(010)-oriented intermetallic Au4CuGa surface (space group Cmmm, No. 65), thickness t = 21.7 Å by DFT (r2SCAN) -> workfunction 4.8 eV
Cu2GeS2Te (space group Imm2, No. 44) by HLE16 -> electron effective mass m* 0.36 m_0
Nb5Te4 (niobium telluride) (space group I4/m, No. 87), Zn substituting for Nb (12-fold site), sublattice concentration 1/25 by DFT (r2SCAN) -> a 10.36 Å, unit-cell parameter c 3.984 Å, change in average atomic volume 7.182 %
intermetallic ZrNiBi (space group Cmcm, No. 63) by DFT (LDA) (remark: doubtful: it includes the strain energy of another functional's geometry) -> ΔE_f -0.4 eV/atom
RbK2PtO4 (rubidium potassium platinum oxide) (space group I-4m2, No. 119), (100)-oriented surface, thickness t = 12.7 Å by r2SCAN+D3(BJ)-ATM -> workfunction 4.5 eV
(100)-oriented La3Si2C2 surface (space group I4/mmm, No. 139), thickness t = 9.5 Å by vdW-DF3-opt1 -> E_surf 1.4 J/m^2
Ba4SbTe2Cl (space group I4/mmm, No. 139), Br substituting for Cl, sublattice concentration 1/5 by hybrid DFT (HSE06) -> computed widest gap in the density of states around E_F 1.251 eV, computed HOMO-LUMO energy gap ΔE_HL 1.251 eV
Sc2MoO6 (scandium molybdenum oxide) (space group P4_2/mnm, No. 136) by r2SCAN+D3(BJ)-ATM -> cell volume per atom 12 Å^3/atom